Simulation summary

ZrC on GaN(000-1) by r2SCAN with HSE06 band edges (remark: this method failed its lab check) => Schottky barrier to the conduction band 0.65 eV, Schottky barrier to the valence band 2.51 eV
scandium (0001)–h-BN monolayer interface by r2SCAN+rVV10 with HSE06 band edges => Schottky barrier to the conduction band 1.583 eV, Schottky barrier to the valence band 4.037 eV
cubic niobium carbide (100) on a tetragonal AlInP2 (112) [zincblende (110)] substrate by r2SCAN+rVV10 with HSE06 band edges (remark: this method failed a lab check: a barrier's change between two metals on one substrate) => Schottky barrier to the conduction band 1.15 eV, Schottky barrier to the valence band 1.04 eV
body-centered tetragonal indium (101) on a zircon-type zirconium silicate (100) substrate by r2SCAN+rVV10 with HSE06 band edges (remark: this method failed a lab check: a barrier's change between two metals on one substrate) => Schottky barrier to the conduction band 1.61 eV, Schottky barrier to the valence band 4.88 eV
TiP on GaSb(001) by r2SCAN with HSE06 band edges (remark: this method failed its lab check) => Schottky barrier to the conduction band 0.42 eV, Schottky barrier to the valence band 0.12 eV
niobium monoxide/β-Ga2O3 (100) Schottky junction by r2SCAN with HSE06 band edges (remark: this method failed its lab check) => Schottky barrier to the conduction band 0.47 eV, Schottky barrier to the valence band 3.72 eV
vanadium/diamond (001) Schottky junction by r2SCAN with HSE06 band edges (remark: this method failed its lab check) => Schottky barrier to the conduction band 3.99 eV, Schottky barrier to the valence band 1.31 eV
cubic LiZn (111) on a trigonal lanthanum oxide (01-11) substrate by r2SCAN+rVV10 with HSE06 band edges (remark: this method failed a lab check: a barrier's change between two metals on one substrate) => Schottky barrier to the conduction band 1.40 eV, Schottky barrier to the valence band 3.87 eV
a-Nb0.9Al0.1O2.4/4H-SiC interface by r2SCAN with hybrid band edges (remark: a learned potential made the glass; this method failed a lab check: barrier for electrons) => conduction band offset E_c(Nb0.9Al0.1O2.4) − E_c(4H-SiC) -0.183 eV
interface of Au(001) on β-Ga2O3(100) by HSE06 (remark: an idealized interface; the same calculation in r2SCAN failed its lab check on Si and Ge) => Φ_Bn 0.49 eV, p-type SBH 3.69 eV
trigonal silver subfluoride (10-10) on a cation-ordered rock-salt lithium orthoniobate (100) substrate by r2SCAN+rVV10 with HSE06 band edges (remark: this method failed a lab check: a barrier's change between two metals on one substrate) => Schottky barrier to the conduction band 2.70 eV, Schottky barrier to the valence band 2.78 eV
IrGa/6H-SiC (000-1) Schottky junction by r2SCAN with HSE06 band edges (remark: this method failed its lab check) => Schottky barrier to the conduction band 1.33 eV, Schottky barrier to the valence band 1.58 eV
NaTl-type LiGa (111) on a monoclinic AlGa3N4 (010) [wurtzite (11-20)] substrate by r2SCAN+rVV10 with HSE06 band edges (remark: this method failed a lab check: a barrier's change between two metals on one substrate) => Schottky barrier to the conduction band 1.82 eV, Schottky barrier to the valence band 1.91 eV
lanthanum hexaboride/6H-SiC (000-1) Schottky junction by r2SCAN with HSE06 band edges (remark: this method failed its lab check) => Schottky barrier to the conduction band 2.48 eV, Schottky barrier to the valence band 0.42 eV
Zr5Si3/AlGaN2 (000-1) Schottky junction by r2SCAN with HSE06 band edges (remark: this method failed its lab check) => Schottky barrier to the conduction band 1.73 eV, Schottky barrier to the valence band 2.46 eV
chlorine at an interfacial interstitial position in the TiN(001)/Si(001) contact, 1.35×10¹⁴ atoms/cm² by HSE06 (remark: a lone dopant may differ; an idealized interface; the same calculation in r2SCAN failed its lab check) => Φ_Bn 1.00 eV, p-type SBH 0.15 eV
a-SrO/InAlAs2 interface by r2SCAN with hybrid band edges (remark: a learned potential made the glass; this method failed its lab check) => conduction band offset E_c(SrO) − E_c(InAlAs2) 1.174 eV, valence band offset E_v(InAlAs2) − E_v(SrO) 1.589 eV
MgAu/silicon (001) Schottky junction by r2SCAN with HSE06 band edges (remark: this method failed its lab check) => Schottky barrier to the conduction band 0.49 eV, Schottky barrier to the valence band 0.63 eV
LaRu2/6H-SiC (000-1) Schottky junction by r2SCAN with HSE06 band edges (remark: this method failed its lab check) => Schottky barrier to the conduction band 1.29 eV, Schottky barrier to the valence band 1.62 eV
Ni2Si on Si(001), with segregated Au by r2SCAN with HSE06 band edges (remark: this method failed its lab check) => Schottky barrier to the conduction band 0.63 eV, Schottky barrier to the valence band 0.49 eV
a-Ge0.7Hf0.3O1.71N0.19/indium phosphide interface by r2SCAN with hybrid band edges (remark: a learned potential made the glass; this method failed its lab check) => conduction band offset E_c(Ge0.7Hf0.3O1.71N0.19) − E_c(InP) 1.763 eV, valence band offset E_v(InP) − E_v(Ge0.7Hf0.3O1.71N0.19) 2.338 eV
LaSi2 on F-terminated diamond(111) by r2SCAN with HSE06 band edges (remark: this method failed its lab check) => Schottky barrier to the conduction band 0.33 eV, Schottky barrier to the valence band 4.97 eV
trigonal Sb2Te (0001) on a trigonal SrMg2N2 (0001) substrate by r2SCAN+rVV10 with HSE06 band edges (remark: this method failed a lab check: a barrier's change between two metals on one substrate) => Schottky barrier to the conduction band 2.39 eV, Schottky barrier to the valence band 0.55 eV
zirconium disilicide/gallium antimonide (001) Schottky junction by r2SCAN with HSE06 band edges (remark: this method failed a lab check: a barrier's change between two contacts on one III–V crystal; this method failed a lab check: a barrier's change between two nitrides or other such compounds on Si or Ge) => Schottky barrier to the conduction band 0.37 eV, Schottky barrier to the valence band 0.17 eV
TiN(001) on HfO2(101) (tetragonal zirconia structure) by r2SCAN+rVV10 with HSE06 band edges => Schottky barrier to the conduction band 1.60 eV; vs measured: TiN on HfO2: Schottky barrier for electrons 2.55 eV (film, thick HfO2 on thin SiO2, zero-field extrapolation, internal photoemission)
titanium monoantimonide/β-Ga2O3 (100) Schottky junction by r2SCAN with HSE06 band edges (remark: this method failed its lab check) => Schottky barrier to the conduction band 0.05 eV, Schottky barrier to the valence band 4.14 eV
Cd on H-terminated diamond(001) by r2SCAN with HSE06 band edges (remark: this method failed its lab check) => Schottky barrier to the conduction band 4.85 eV, Schottky barrier to the valence band 0.45 eV
yttrium dodecaboride/gallium nitride (000-1) Schottky junction by r2SCAN with HSE06 band edges (remark: this method failed its lab check) => Schottky barrier to the conduction band -0.02 eV, Schottky barrier to the valence band 3.17 eV
a-Al0.7Sc0.3O1.29N0.14/gallium nitride interface by r2SCAN with hybrid band edges (remark: a learned potential made the glass; this method failed a lab check: barrier for electrons) => conduction band offset E_c(Al0.7Sc0.3O1.29N0.14) − E_c(GaN) 2.024 eV
Nb3Au2 on Ge(111) by r2SCAN with HSE06 band edges (remark: this method failed its lab check) => Schottky barrier to the conduction band 0.52 eV, Schottky barrier to the valence band 0.14 eV
In impurity at the Ga site of the NiAl(001)/GaAs(001) heterointerface, 1.56×10¹⁴ atoms/cm² by HSE06 (remark: an idealized interface; the same calculation in r2SCAN failed its lab check on Si and Ge) => Φ_Bn 0.72 eV, p-type SBH 0.63 eV
Y3Ge5/indium arsenide (001) Schottky junction by r2SCAN with HSE06 band edges (remark: this method failed a lab check: a barrier's change between two contacts on one III–V crystal; this method failed a lab check: a barrier's change between two nitrides or other such compounds on Si or Ge) => Schottky barrier to the conduction band -0.67 eV, Schottky barrier to the valence band 0.92 eV